We ran rev-vdW-DF2 on the reaction Co(cyclo[CCHCHCHCH])(CO)2* → Co(CO)2* + cyclo[CCHCHCHCH]* on Co/Si-terminated CoSi2(110) and found that its TS Co···C distance (bond cleavage) is 3.38 angstrom, its imaginary frequency of the transition state (magnitude, rigid slab) is 66 1/cm, its net charge on the adsorbate at the saddle point (Bader partitioning) is -1.48 e and its ΔZPE‡ (forward) is -0.04 eV.
When the reaction Co(CO)4* → Co(CO)3* + CO* on Co/Si-terminated CoSi(100) precovered with 12.8 H per nm² (1.17 nm² cell) is calculated with rev-vdW-DF2 (remark: further bonds break past the saddle), the TS Co···C distance (bond cleavage) is 2.39 angstrom, the imaginary frequency of the transition state (magnitude, rigid slab) is 136 1/cm, the net charge on the adsorbate at the saddle point (Bader partitioning) is -0.51 e and the ΔZPE‡ (forward) is -0.06 eV.